ordered AlAs0.75Sb0.25 [I212121, #24]
functional: r2SCAN+rVV10
hole effective mass mh* harmonically averaged over directions: 0.251 mₑ
median ħω of optical transitions: 4.548 eV

KPH [P1, #1]
functional: GGA-PBEsol
remark: doubtful: two programs disagree under PBEsol
hole effective mass mh* harmonically averaged over directions: 1.779 mₑ

SrTa2O6 [P4/mmm, #123]
functional: r²SCAN
remark: doubtful
hole effective mass mh* harmonically averaged over directions: 1.441 mₑ

Ce2HfO6 [P-3m1, #164], -3% uniaxial deformation along [0001]
functional: LDA
hole effective mass mh* harmonically averaged over directions: 1.589 mₑ
strain energy per atom: 7.280 meV atom⁻¹
uniaxial tensile stress (negative in compression): -6.300 GPa

Ag2CdGeTe3S [Cm], Cm order with 50% unlike pairs
functional: r²SCAN
hole effective mass mh* harmonically averaged over directions: 0.245 mₑ
energy relative to the P1 ordering with 67% unlike pairs: 4.912 meV atom⁻¹

BN [P-6m2, #187], +2% uniaxial deformation along [1-100]
functional: GFN1-xTB (tight binding)
remark: doubtful
hole effective mass mh* harmonically averaged over directions: 1.877 mₑ

ordered Mg0.25Hg0.5Zn0.25Te [I-4, #82]
functional: vdW-DF-C09
hole effective mass mh* harmonically averaged over directions: 0.153 mₑ
arithmetic mean of the Voigt and Reuss shear moduli: 13.39 GPa
aggregate Young's modulus Y (VRH): 36.83 GPa
elastic stiffness coefficient c11: 59.73 GPa
elastic stiffness coefficient c12: 46.08 GPa

In2CS [I-42d]
functional: GGA-PBEsol
hole effective mass mh* harmonically averaged over directions: 0.169 mₑ
median ħω of optical transitions: 4.381 eV